DFT results

Q: What does DFT (r2SCAN) give for the Al2Au2Zn (012) surface (space group Pmmn)?
A: The γ_surf is 1.01 J m⁻².

Task: estimate the r2SCAN+rVV10 result for the O12W4Zr (110) surface (space group I4/mmm).
Answer: γ_surf 1.63 J m⁻²

Task: estimate the DFT (r2SCAN) result for the Rb2Te5 (110) surface (space group C2/m).
Answer: γ_surf 0.14 J m⁻²

Q: What does DFT (r2SCAN) give for the Dy2Mn12P7 (10-10) surface (space group P-6)?
A: The γ_surf is 1.55 J m⁻².